At the PW91+U level, Zr_Hf in SnHfO4 in I4_1/amd (1 in 4) shows a calculated largest gap near EF of 2.451 eV and a calculated gap between the highest occupied and lowest unoccupied levels of 2.451 eV.

According to DFT-LDA, ordered InP0.5Sb0.5 in P3m1 has a calculated largest gap near EF of 0.367 eV and a calculated gap between the highest occupied and lowest unoccupied levels of 0.000 eV.

At the HSE03 level, neutral V_Cd (site 2 of 2) in Zn3Cd2MgO6 in Cm (36-atom cell) shows a calculated largest gap near EF of 1.374 eV, a calculated gap between the highest occupied and lowest unoccupied levels of 0.020 eV, a total magnetic moment per cell of 2 μ_B and a highest spin magnetic moment among all atomic sites of 0.478 μ_B.

At the PBE+D3 level, a neutral Sb interstitial in BiSb3SeTe5 in Cm (30-atom cell) shows a calculated largest gap near EF of 0.211 eV and a calculated gap between the highest occupied and lowest unoccupied levels of 0.000 eV.

According to PBE0@PBE, ordered Ge0.5Si0.5OS in C2 has a calculated largest gap near EF of 4.306 eV and a calculated gap between the highest occupied and lowest unoccupied levels of 4.306 eV.

According to DFT-LDA, a neutral Li vacancy (site 3 of 3) in Li5AgCl6 in C2/m (24-atom cell) (remark: doubtful: the moment doesn't fit the electron count, so bands are partly filled on this k-mesh) has a calculated largest gap near EF of 3.677 eV and a calculated gap between the highest occupied and lowest unoccupied levels of 0.000 eV.

According to HSE06@PBE, LaYO3 in P1 has a calculated largest gap near EF of 5.255 eV and a calculated gap between the highest occupied and lowest unoccupied levels of 5.255 eV.

At the GFN1-xTB (tight binding) level, Ge7Si3 in Cm shows a calculated largest gap near EF of 0.224 eV and a calculated gap between the highest occupied and lowest unoccupied levels of 0.224 eV.

According to PBE0@PBE, γ-SnF2 in P4_12_12 has a calculated largest gap near EF of 4.759 eV and a calculated gap between the highest occupied and lowest unoccupied levels of 4.759 eV.

According to GFN1-xTB (tight binding), ordered W0.75Mo0.25SSe in Pmm2 has a calculated largest gap near EF of 1.360 eV and a calculated gap between the highest occupied and lowest unoccupied levels of 1.360 eV.

At the B3LYP level, F_O in LaBa2SbO6 in R-3 (1 in 24) shows a calculated largest gap near EF of 2.342 eV, a calculated gap between the highest occupied and lowest unoccupied levels of 1.161 eV and a highest spin magnetic moment among all atomic sites of 0.275 μ_B.

At the WC level, La_Ba in ZrSrBaGeO6 in F-43m (1 in 4) shows a calculated largest gap near EF of 4.056 eV and a calculated gap between the highest occupied and lowest unoccupied levels of 0.000 eV.

At the HSE06@PBE level, neutral V_S (3-fold site) in HfGeZr2S8 in P-42m (24-atom cell) shows a calculated largest gap near EF of 1.756 eV and a calculated gap between the highest occupied and lowest unoccupied levels of 1.756 eV.

According to HSE06@PBE, Zr_Hf in ferroelectric orthorhombic HfO2 (1 in 8) has a calculated largest gap near EF of 6.175 eV and a calculated gap between the highest occupied and lowest unoccupied levels of 6.175 eV. Experimentally, undoped HfO2 (phase not stated) has a band gap of 5.5 eV.

According to GGA-PBE, Cd_Tl in TlNaO2 in R-3m (1 in 7) has a calculated largest gap near EF of 0.696 eV and a calculated gap between the highest occupied and lowest unoccupied levels of 0.000 eV.

According to GGA-PBEsol, In_Si (site 2 of 2) in SiC in Cmc2_1 (under +2% of biaxial strain in the (11-20) plane, 25% In) (remark: doubtful) has a calculated largest gap near EF of 0.506 eV. Experimentally, undoped SiC (α (mainly 6H), P63mc) has a band gap of 2.86 eV (298 K).